According to G0W0@ωB97X-D3(BJ)//ωB97X-D3(BJ), gaseous OsMe3 (name: trimethylosmium) (remark: not checked against measurements) has a binding energy of occupied level 1, counted from the highest, with levels of like energy grouped of 7.1 eV, a binding energy of occupied level 2, counted from the highest, with levels of like energy grouped of 7.6 eV, a binding energy of occupied level 3, counted from the highest, with levels of like energy grouped of 8.3 eV, a binding energy of occupied level 4, counted from the highest, with levels of like energy grouped of 10.8 eV, a binding energy of occupied level 5, counted from the highest, with levels of like energy grouped of 11.3 eV and a binding energy of occupied level 6, counted from the highest, with levels of like energy grouped of 13.5 eV.
At the G0W0@ωB97X-D3(BJ)//ωB97X-D3(BJ) level, gaseous CuCp(NH3) (name: ammine(cyclopentadienyl)copper) (remark: not checked against measurements) shows a binding energy of occupied level 1, counted from the highest, with levels of like energy grouped of 6.8 eV, a binding energy of occupied level 2, counted from the highest, with levels of like energy grouped of 8.2 eV, a binding energy of occupied level 3, counted from the highest, with levels of like energy grouped of 8.8 eV, a binding energy of occupied level 4, counted from the highest, with levels of like energy grouped of 9.3 eV, a binding energy of occupied level 5, counted from the highest, with levels of like energy grouped of 12.0 eV and a binding energy of occupied level 6, counted from the highest, with levels of like energy grouped of 12.3 eV.
At the G0W0@ωB97X-D3(BJ)//ωB97X-D3(BJ) level, gaseous MoO2(OH)2 (name: dihydroxodioxomolybdenum) (remark: not checked against measurements) shows a binding energy of occupied level 1, counted from the highest, with levels of like energy grouped of 11.6 eV, a binding energy of occupied level 2, counted from the highest, with levels of like energy grouped of 12.2 eV, a binding energy of occupied level 3, counted from the highest, with levels of like energy grouped of 12.7 eV, a binding energy of occupied level 4, counted from the highest, with levels of like energy grouped of 13.7 eV, a binding energy of occupied level 5, counted from the highest, with levels of like energy grouped of 14.2 eV and a binding energy of occupied level 6, counted from the highest, with levels of like energy grouped of 14.7 eV.
At the G0W0@ωB97X-D3(BJ)//ωB97X-D3(BJ) level, gaseous CoCp(C2H4) (name: (cyclopentadienyl)(ethylene)cobalt) (remark: not checked against measurements) shows a binding energy of occupied level 1, counted from the highest, with levels of like energy grouped of 7.5 eV, a binding energy of occupied level 2, counted from the highest, with levels of like energy grouped of 7.6 eV, a binding energy of occupied level 3, counted from the highest, with levels of like energy grouped of 7.8 eV, a binding energy of occupied level 4, counted from the highest, with levels of like energy grouped of 8.1 eV, a binding energy of occupied level 5, counted from the highest, with levels of like energy grouped of 8.2 eV and a binding energy of occupied level 6, counted from the highest, with levels of like energy grouped of 8.8 eV.